Computed values

r²SCAN predicts that Ni2AuSn4 (R-3m) has a density of states within about 0.4 eV of the Fermi level of 0.345 states/eV per atom. r²SCAN predicts that Cs₂In₂As₂O (C2/m) has a formation energy of -0.94 eV/atom. HSE predicts that beta-osmium tetraphosphide (P1̄) has a median energy of the optical transitions of 5.217 eV. PBEsol+D3(BJ) predicts that a sheet of Ga2Se3 (C2/m) (1 layer) has an electron affinity of 3.82 eV.